DFT results

compound, case, functional, remark, reactive adsorption energy from the gas (negative if exothermic) [eV]
SiHCl3 adsorbed on F-terminated Si(100)-(2×1) with one F per dimer atom, "coverage 0.85 per nm², reacted: split into SiHFCl2 (with F from the surface, unbound) and Cl (on Si), 1 Si-Cl bond opened", rev-vdW-DF2//r2SCAN+rVV10, not checked against measurements; other products may be lower, -0.62
AlMe3 adsorbed on amorphous SiO2 with 4.1 F per nm², "coverage 0.69 per nm², reacted: split into AlC2H6 (on F and O) and CH3 (on Si), 1 Al-C bond opened", HSE06-D3//r2SCAN+rVV10, "not checked against measurements; one small patch, and a learned potential made the glass; counts from the monomer, though the vapour can be largely dimers; the surface is metastable, as it has a lower form; other products may be lower", -2.29